1. CrBrI2 (Ama2): rVV10 (remark: not the ground state) largest atomic spin magnetic moment 2.939 Bohr magnetons
2. Fe3N2 (R-3c), 120-degree spin ordering: DFT-HSE06 largest atomic spin magnetic moment 2.727 Bohr magnetons
3. MnC18N5H16O4 (P-1): DFT-HSE06 largest atomic spin magnetic moment 3.429 Bohr magnetons
4. CuSO4 (I-4): AM05 largest atomic spin magnetic moment 0.552 Bohr magnetons; vs experiment: CuSO4 (Pnma): ordered moment = 0.83 μB (for Cu, 4.2 K)
5. double perovskite Ba2GdSbO6: LC-ωPBE largest atomic spin magnetic moment 6.797 Bohr magnetons
6. Rb2LiCrI6 (P-3m1), (0001) in-plane biaxial strain of -0.75%: DFT-r2SCAN largest atomic spin magnetic moment 2.913 Bohr magnetons
7. TaCoAgAl (F-43m), at the lattice parameters of TaRuAgAl: DFT-r2SCAN largest atomic spin magnetic moment 1.325 Bohr magnetons
8. PbMoF6 (P312), +1.5% uniaxial strain along [0001]: LAK largest atomic spin magnetic moment 1.704 Bohr magnetons
9. C16H24Br4CuN2 (C2), on the lattice of C16H24Cl4CuN2: DFT-r2SCAN largest atomic spin magnetic moment 0.490 Bohr magnetons
10. CsKMoOF5 (Imm2), +2% biaxial strain in the (010) plane, other dimensions held: DFT-HSE06 largest atomic spin magnetic moment 0.910 Bohr magnetons, E_strained − E_unstrained 0.065 meV atom⁻¹, ⟨σ∥⟩ (tension positive) 0.333 GPa
11. Cr3Ru (Pm-3n), at the lattice parameters of Cr3Co: DFT-PBEsol largest atomic spin magnetic moment 0.000 Bohr magnetons, Poisson's ratio νH in the Hill approximation 0.347, polycrystalline longitudinal elastic wave velocity vl 7.911 km s⁻¹, S-wave velocity of the polycrystalline material 3.825 km s⁻¹, Debye temperature (elastic) 577.0 K
12. Ca2MnSbO6 (C2/m), applied [001]–[010] shear of +1.2%: AK13 (remark: not the ground state) largest atomic spin magnetic moment 3.794 Bohr magnetons